Computed values

r2SCAN+rVV10 gives Fm-3m Cu(111) on Fd-3m C(111) a shortest interatomic distance across the interface of 2.03 angstrom.

r2SCAN+rVV10 with HSE06 band edges gives trigonal BaMg2Bi2 (0001) with a cubic Na2Se (111) overlayer, fit 2 a VBO (Na2Se − BaMg2Bi2) of -2.44 eV.

r2SCAN+rVV10 predicts that cubic CdF2 (110)/orthorhombic Si2N2O (110), fit 2 has a work of separation (WoS) of 2.08 J m-2, a shortest interatomic distance across the interface of 1.63 angstrom and an interface dipole Δ of -1.35 eV.

r2SCAN+rVV10 with HSE06 band edges predicts that tetragonal CdSiAs2 (101) with a cubic CuBr (110) overlayer, fit 2 has a VBO (CuBr − CdSiAs2) of -0.272 eV and a CBO (CuBr − CdSiAs2) of 0.461 eV.

r2SCAN+rVV10 predicts that rhombohedral RbSmO2 (10-14)/tetragonal Ga2AsP (112) [zincblende (110)] has a work of separation (WoS) of 0.668 J m-2, a shortest interatomic distance across the interface of 1.90 angstrom and an interface dipole Δ of -2.94 eV.

r2SCAN+rVV10 with HSE06 band edges predicts that tetragonal AlInP2 (100) [zincblende (110)] with a B1 MgO (100) overlayer has a VBO (MgO − AlInP2) of -2.84 eV and a CBO (MgO − AlInP2) of 1.67 eV.

r2SCAN+rVV10 predicts that Fm-3m NbC(100) on P4/mmm FePt(101), fit 2 has a work of separation (WoS) of 2.61 J m-2, a shortest interatomic distance across the interface of 2.04 angstrom and a contact potential difference (CPD) of -1.07 eV.

derived from HSE06 and from an estimate of the branch point (r2SCAN) predicts that CdIn3GeN5 in P21 has an EBP − E_CBM (shifted) of 0.66 eV.

r2SCAN+rVV10 predicts that cubic PdCu3 (110)/zinc-blende AgI (110) (remark: this method failed a lab check: work of separation) has a work of separation (WoS) of 1.52 J m-2.

HSE06 with spin–orbit coupling gives In0.625Ga0.375As/Al0.5Ga0.5As0.6875Sb0.3125 on In0.125Al0.875As(001) a CBO (Al0.5Ga0.5As0.6875Sb0.3125 − In0.625Ga0.375As) of 0.915 eV, a VBO (In0.625Ga0.375As − Al0.5Ga0.5As0.6875Sb0.3125) of -0.0194 eV, a calculated band gap Eg of In0.625Ga0.375As of 0.583 eV and a calculated band gap Eg of Al0.5Ga0.5As0.6875Sb0.3125 of 1.48 eV.

DFT-r2SCAN predicts that V on ZnS(110) has an energy per unit interface area of 0.101 J m-2.

r2SCAN+rVV10 predicts that cubic YN (100)/polar orthorhombic ZrO2 (100) has a work of separation (WoS) of 1.87 J m-2, a shortest interatomic distance across the interface of 2.22 angstrom and an interface dipole Δ of -1.84 eV.